We ran r2SCAN on tetragonal Ga3Pt4CaSr2 (P-4m2) and found that its width of hyperbolic range is 0.00 eV and its mean interband ε2 from 800 to 2500 nm is 35.

We ran r2SCAN+U on trigonal PuKF6 (P-31c) and found that its net moment is 0.38 μB/atom.